DFT results

According to r2SCAN meta-GGA, GeTeZr2 (#160) has a minimum zirconium–germanium bond distance d_min of 2.66 angstrom and a minimum zirconium–tellurium bond distance d_min of 3.00 angstrom.
According to r2SCAN meta-GGA, Ag2FeY5 (#55) has a minimum yttrium–iron bond distance d_min of 2.61 angstrom and a minimum yttrium–silver bond distance d_min of 2.99 angstrom.
According to r2SCAN meta-GGA, Hf3Sc (#194) has a dNN(Hf–Hf) of 3.13 angstrom and a minimum scandium–hafnium bond distance d_min of 3.13 angstrom.
At the r2SCAN meta-GGA level, Ca8CuPt2 (#8) shows a minimum calcium–platinum bond distance d_min of 2.89 angstrom and a minimum calcium–copper bond distance d_min of 3.10 angstrom.
At the r²SCAN+rVV10 level, C16H16Cl2N4O6 (#2) shows a minimum hydrogen–oxygen bond distance d_min of 0.98 angstrom, a minimum hydrogen–nitrogen bond distance d_min of 1.05 angstrom, a minimum carbon–hydrogen bond distance d_min of 1.08 angstrom, a minimum carbon–oxygen bond distance d_min of 1.22 angstrom, a minimum carbon–nitrogen bond distance d_min of 1.33 angstrom and a minimum hydrogen–chlorine bond distance d_min of 1.99 angstrom.
According to r²SCAN+rVV10, Ba2ScAlS5 (Cmc21) has a minimum aluminum–sulfur bond distance d_min of 2.20 angstrom, a minimum scandium–sulfur bond distance d_min of 2.45 angstrom and a minimum barium–sulfur bond distance d_min of 3.09 angstrom.
According to r²SCAN+rVV10, Br9CuMg2Rb3 (#12) has a minimum copper–bromine bond distance d_min of 2.40 angstrom, a minimum magnesium–bromine bond distance d_min of 2.61 angstrom and a minimum rubidium–bromine bond distance d_min of 3.42 angstrom.
At the r2SCAN meta-GGA level, CInNSc3 (#164) shows a minimum scandium–carbon bond distance d_min of 2.20 angstrom, a minimum scandium–nitrogen bond distance d_min of 2.21 angstrom and a minimum scandium–indium bond distance d_min of 3.18 angstrom.
According to r2SCAN meta-GGA, AlCoCuZr (#216) has a minimum cobalt–aluminum bond distance d_min of 2.67 angstrom, a minimum copper–aluminum bond distance d_min of 2.67 angstrom and a minimum zirconium–cobalt bond distance d_min of 2.67 angstrom.
According to r2SCAN meta-GGA, AlCoFe6 (#123) has a minimum iron–cobalt bond distance d_min of 2.45 angstrom, a dNN(Fe–Fe) of 2.45 angstrom and a minimum iron–aluminum bond distance d_min of 2.52 angstrom.
At the r2SCAN meta-GGA level, Li3Eu2NbN4 (C2/c) shows a minimum niobium–nitrogen bond distance d_min of 1.94 angstrom, a minimum lithium–nitrogen bond distance d_min of 1.96 angstrom and a minimum europium–nitrogen bond distance d_min of 2.53 angstrom.
According to r²SCAN+U, CeO8TlW2 (#15) has a minimum tungsten–oxygen bond distance d_min of 1.79 angstrom, a minimum cerium–oxygen bond distance d_min of 2.40 angstrom and a minimum thallium–oxygen bond distance d_min of 2.87 angstrom.